{"formula": "Ba3ZnSn3", "sg": "C2/m", "xc": "r²SCAN", "ρ × λ (worst axis) [×10⁻¹⁶ Ω m²]": 325}
{"formula": "NaCaBeCl5", "sg": "C2/c", "xc": "r²SCAN+rVV10", "formation energy [eV atom⁻¹]": -2.2}
{"formula": "NiAlTe", "sg": "R3m", "xc": "r²SCAN+rVV10", "volume-normalised absorption cross-section of a small spherical particle in water over 400–700 nm [μm²/μm³]": 13, "volume-normalised absorption cross-section of a small spherical particle in water over 700–1350 nm [μm²/μm³]": 1.5}
{"formula": "CrPTe", "sg": "P2_13", "xc": "HSE06", "calculated min. direct gap [eV]": 1.68, "calculated energy gap including spin-orbit interaction [eV]": 1.24}
{"formula": "Sc6Sn2ON", "sg": "Fm-3m", "xc": "r²SCAN", "total DOS at the Fermi energy calculated with SOC [per eV per atom]": 0.73}
{"formula": "C6H18Cl4P2Re", "sg": "P2_1/c", "xc": "r²SCAN+rVV10", "hole effective mass at 5° from the a axis [m₀]": 9.9}
{"formula": "Nb4GeB", "sg": "P4/mcc", "xc": "r²SCAN", "DOS at E_F [per eV per atom]": 0.43}
{"formula": "SrNiBi2", "sg": "C2/m", "xc": "r²SCAN+rVV10", "atomic volume [Å3/atom]": 27}
{"formula": "Ca4MgTa3N8", "sg": "R-3m", "xc": "r²SCAN", "atomic volume [Å3/atom]": 12}
{"formula": "BaPd3Al2", "sg": "P6/mmm", "xc": "r²SCAN", "bulk modulus B [GPa]": 98}
{"formula": "Sr3Cu4Al4", "sg": "I-43m", "xc": "r²SCAN", "electron occupation of the 3d subshell per copper atom": 9.8, "occupied Cu 3d band centre relative to E_F [eV]": -3.31, "electron occupation of the 3p subshell per aluminum atom": 2.9, "occupied Al 3p band centre relative to E_F [eV]": -2.55}
{"formula": "Ra2HgO2Br2", "sg": "C2/m", "xc": "r²SCAN+rVV10", "formation energy [eV atom⁻¹]": -2.1}
{"formula": "C22H14Br2F4N6O2Zn", "sg": "C2", "xc": "r²SCAN+rVV10", "electron occupation of the 2p subshell per nitrogen atom": 3.5, "centroid of the occupied N 2p PDOS (E_VBM = 0) [eV]": -5.05, "electron occupation of the 1s subshell per hydrogen atom": 0.6, "centroid of the occupied H 1s PDOS (E_VBM = 0) [eV]": -6.32, "electron occupation of the 4p subshell per bromine atom": 5.7, "centroid of the occupied Br 4p PDOS (E_VBM = 0) [eV]": -0.99}
{"formula": "SrYScTe4", "sg": "P2/m", "xc": "r²SCAN+rVV10", "formation energy [eV atom⁻¹]": -1.7}
{"formula": "Zr3Co2Ru", "sg": "Cmmm", "xc": "r²SCAN", "DOS at E_F [per eV per atom]": 0.51}
{"formula": "SrTbCuS3", "sg": "Cmcm", "xc": "r²SCAN", "electron effective mass m_e* along the a direction [m₀]": 0.38, "electron effective mass along the b axis [m₀]": 0.93, "electron effective mass along the c axis [m₀]": 1.0}